{"compound": "V7Rh", "space_group": "I4/mmm", "method": "DFT (r2SCAN)", "minimum V–V interatomic distance [Å]": 2.53, "shortest V–Rh distance [Å]": 2.59}
{"compound": "La2ScAl", "space_group": "P2_1/m", "method": "DFT (r2SCAN)", "electron occupation of the 5d subshell per lanthanum atom": 2.5, "DOS-weighted average of E − EF over occupied La 5d states [eV]": -1.29, "electron occupation of the 4f subshell per lanthanum atom": 0.1, "DOS-weighted average of E − EF over occupied La 4f states [eV]": -0.78, "electron occupation of the 3d subshell per scandium atom": 1.6, "DOS-weighted average of E − EF over occupied Sc 3d states [eV]": -0.91}
{"compound": "Hf2Rh3Sn", "space_group": "P-3m1", "method": "DFT (r2SCAN)", "electronic density of states N(EF) with SO coupling [per eV per atom]": 0.61}
{"compound": "LaAgO3", "space_group": "Pbcm", "method": "DFT (r2SCAN)", "me*[001] [m₀]": 1.5, "effective mass of electrons along the crystallographic a axis [m₀]": 4.5, "electron mass parallel to the b-axis [m₀]": 21}
{"compound": "CeIrH4", "space_group": "C2/c", "method": "DFT (r2SCAN)", "total magnetic moment per atom [μ_B/atom]": 0.00}
{"compound": "NaMg2RhH8", "space_group": "P-3m1", "method": "r²SCAN shifted to the HSE06 gap", "direct absorption onset at α = 1 μm⁻¹ [eV]": 3.73, "calculated onset energy in excess of the band gap Eg [eV]": 0.97, "direct absorption onset at α = 10 μm⁻¹ [eV]": 4.86, "optical absorption coefficient for vertical transitions at a wavelength of 589 nm [per μm]": 0.00, "maximum theoretical PV efficiency for a 0.5-micrometer-thick absorber (direct absorption only) [%]": 0.3}
{"compound": "Ni3B", "space_group": "Cmcm", "method": "DFT (r2SCAN)", "plasma energy [eV]": 4.52, "√⟨v_F²⟩ [×10⁵ m/s]": 3.41, "figure of merit ρ0λ [×10⁻¹⁶ Ω m²]": 8.58, "ħω_p,min [eV]": 4.25, "ωp,max [eV]": 4.68, "ρλ along the most favorable axis [×10⁻¹⁶ Ω m²]": 8.17}
{"compound": "GaAsO4", "space_group": "C222_1", "method": "DFT (r2SCAN)", "elastic constant C44 [GPa]": 38.2, "elastic constant C55 [GPa]": 38.3, "elastic constant C66 [GPa]": 20.2}